Q: What does r²SCAN give for ZrTc₂ (space group Fd3̄m, cubic)?
A: The mean energy of a set of vacancies is 2.47 eV.

Q: What does r2SCAN+rVV10 give for YZrGe₂ (space group Cmcm, orthorhombic)?
A: The mean energy of a set of vacancies is 1.53 eV.

Task: estimate the r²SCAN result for tetragonal TaNi₃.
Answer: mean energy of a set of vacancies 1.86 eV

Task: estimate the r²SCAN result for Dy₅Lu₃Ir₂Al₂ (space group F4̄3m, cubic).
Answer: mean energy of a set of vacancies 2.04 eV

Q: What does r²SCAN give for BaCu₂Si (space group P6₃/mmc, hexagonal)?
A: The mean energy of a set of vacancies is 0.87 eV.

Q: What does r²SCAN give for Nb2FeAl3 (space group P63/mmc)?
A: The mean energy of a set of vacancies is 2.43 eV.

Q: What does GGA-PBEsol give for Nb2Ni3Si (space group P63/mmc)?
A: The mean energy of a set of vacancies is 1.96 eV.

Q: What does r²SCAN give for ZrSiSb (space group Pnma)?
A: The mean energy of a set of vacancies is 2.29 eV.

Task: estimate the GGA-PBEsol result for CaCuGa (space group Pnma, orthorhombic).
Answer: mean energy of a set of vacancies 1.29 eV

Task: estimate the r²SCAN result for Ti2MoTc2Co (space group P-3m1).
Answer: mean energy of a set of vacancies 2.43 eV

Task: estimate the r²SCAN result for La₂Th₃Ge₅ (space group R3̄m, rhombohedral).
Answer: mean energy of a set of vacancies 1.53 eV

Q: What does r²SCAN give for SrDy₃Si₄ (space group P2₁/m, monoclinic)?
A: The mean energy of a set of vacancies is 1.73 eV.

Q: What does r²SCAN give for Sc₂NbSi₂ (space group P4/mbm, tetragonal)?
A: The mean energy of a set of vacancies is 2.79 eV.

Task: estimate the r²SCAN result for Zr₃Sn (space group Pm3̄m, cubic).
Answer: mean energy of a set of vacancies 1.66 eV

Q: What does r²SCAN give for TaNi₅ (space group Cmmm, orthorhombic)?
A: The mean energy of a set of vacancies is 1.64 eV.

Task: estimate the r²SCAN result for Zr₅Ge₃ (space group Pnma, orthorhombic).
Answer: mean energy of a set of vacancies 2.11 eV